DFT results

Crystal	Symmetry	Case	Method	Remark	Result
trigonal ordered Sc0.375Ga0.25Al0.375N	P3m1	neutral Ga-site vacancy (V_{Ga}) (site 1 of 2), 64-atom simulation cell	hybrid DFT (HSE06)	-	calculated widest gap in the density of states around E_F 1.452 eV; calculated E_gap (HOMO-LUMO) 1.452 eV; net magnetic moment of the simulation cell (spin only) 3 μB; max. atomic spin moment m_s 0.690 μB
monoclinic lanthanum diphosphide	Cc	substitutional Zr impurity at the La site (Zr_{La}) (site 2 of 4), site fraction 1/8	hybrid DFT (HSE06)	-	calculated widest gap in the density of states around E_F 0.783 eV; calculated E_gap (HOMO-LUMO) 0.000 eV
tetragonal ordered Mg0.75Cd0.125Zn0.125S	P4/mmm	-	hybrid DFT (HSE06)	-	calculated widest gap in the density of states around E_F 1.266 eV; calculated E_gap (HOMO-LUMO) 1.266 eV
tetragonal LuSi2NbO8	I-4	substitutional Ge impurity at the Si site (Ge_{Si}) (site 2 of 2), site fraction 1/8	hybrid DFT (HSE06)	-	calculated widest gap in the density of states around E_F 4.213 eV; calculated E_gap (HOMO-LUMO) 4.213 eV
tetragonal MnRh2S4	I41/amd	-	hybrid DFT (HSE06)	-	calculated widest gap in the density of states around E_F 1.866 eV; calculated E_gap (HOMO-LUMO) 1.866 eV; max. atomic spin moment m_s 4.355 μB
LiAlSi2O6	C222	neutral O vacancy (3-fold site), 40-atom cell	DFT-PBEsol	-	calculated widest gap in the density of states around E_F 4.291 eV; calculated E_gap (HOMO-LUMO) 4.291 eV
monoclinic dimagnesium tricarbide	C2/m	substitutional Au impurity at the Mg site (Au_{Mg}), site fraction 1/16	hybrid DFT (HSE06)	-	calculated widest gap in the density of states around E_F 1.272 eV
In3GaAl4P8	Pm	-	hybrid DFT (HSE06)	-	calculated widest gap in the density of states around E_F 2.092 eV; calculated E_gap (HOMO-LUMO) 2.092 eV
Cs4Cl3Br	Pm-3m	-	hybrid DFT (HSE06)	-	calculated widest gap in the density of states around E_F 5.798 eV; calculated E_gap (HOMO-LUMO) 5.798 eV
monoclinic ordered K1.5Na0.5CuAs	Pm	-	DFT (LDA)	-	calculated widest gap in the density of states around E_F 0.787 eV; calculated E_gap (HOMO-LUMO) 0.787 eV
Rb2CaCl2I2	I4/mmm	neutral Cl vacancy, 35-atom cell	DFT-PBEsol	-	calculated widest gap in the density of states around E_F 2.905 eV; calculated E_gap (HOMO-LUMO) 0.676 eV
orthorhombic Al4NP3	Amm2	substitutional Ga impurity at the Al site (Ga_{Al}) (next to 4 P), site fraction 1/24	HSE12	-	calculated widest gap in the density of states around E_F 0.629 eV; calculated E_gap (HOMO-LUMO) 0.629 eV
monoclinic Al2B4PAs5	Cm	-	MN12-SX	-	calculated widest gap in the density of states around E_F 1.244 eV; calculated E_gap (HOMO-LUMO) 1.244 eV
monoclinic ordered Mg0.375Cd0.25Zn0.375O	Pm	neutral Mg-site vacancy (V_{Mg}) (site 3 of 3), 32-atom simulation cell	HISS	doubtful	calculated widest gap in the density of states around E_F 1.547 eV
monoclinic ordered In0.625Al0.375As	Pm	neutral As-site vacancy (V_{As}) (site 8 of 8), 32-atom simulation cell	hybrid DFT (HSE06)	-	calculated widest gap in the density of states around E_F 0.422 eV; calculated E_gap (HOMO-LUMO) 0.000 eV
germanium(II) oxide	-	substitutional Al impurity at the Ge site (Al_{Ge}) in a sheet, 12.5% Al substitution	HISS	-	calculated widest gap in the density of states around E_F 1.988 eV; calculated E_gap (HOMO-LUMO) 1.988 eV; net magnetic moment of the simulation cell (spin only) 1 μB; max. atomic spin moment m_s 0.099 μB
orthorhombic Ba2SiSe4	Ama2	-	PBEsol0	-	calculated widest gap in the density of states around E_F 4.179 eV; calculated E_gap (HOMO-LUMO) 4.179 eV
RbMg4Bi3	P4/mmm	Cs substituting for Rb, 1 in 4	DD-r2SCANH	-	calculated widest gap in the density of states around E_F 1.212 eV; calculated E_gap (HOMO-LUMO) 1.212 eV
rhombohedral GaAl6As7	R3	neutral Al-site vacancy (V_{Al}) (site 2 of 2), 56-atom simulation cell	hybrid DFT (HSE06)	-	calculated widest gap in the density of states around E_F 1.093 eV; calculated E_gap (HOMO-LUMO) 0.622 eV; net magnetic moment of the simulation cell (spin only) 3 μB; max. atomic spin moment m_s 0.346 μB
orthorhombic Ba3Ti2PbO9	Amm2	neutral Pb antisite on the Ba site (Pb_{Ba}) (site 1 of 2), 30-atom simulation cell	DFT-PBEsol	-	calculated widest gap in the density of states around E_F 0.950 eV; calculated E_gap (HOMO-LUMO) 0.950 eV
6H-Ba4Ta2O9	P63/m	substitutional Zr impurity at the Ta site (Zr_{Ta}), site fraction 1/4	DD-RSH-CAM	doubtful	calculated widest gap in the density of states around E_F 3.859 eV
Mg2CuGaSe4	I-42m	-	r2SCAN+D4	-	calculated widest gap in the density of states around E_F 1.427 eV; calculated E_gap (HOMO-LUMO) 1.427 eV
YAP (yttrium monoaluminate)	-	substitutional Sn impurity at the Y site (Sn_{Y}), site fraction 1/8	DFT (r2SCAN)	-	calculated widest gap in the density of states around E_F 3.040 eV; calculated E_gap (HOMO-LUMO) 0.481 eV
orthorhombic ordered PbS0.125Se0.875	Pmmm	neutral Pb-site vacancy (V_{Pb}) (site 2 of 4), 32-atom simulation cell	r2SCAN+rVV10	-	calculated widest gap in the density of states around E_F 0.631 eV; calculated E_gap (HOMO-LUMO) 0.000 eV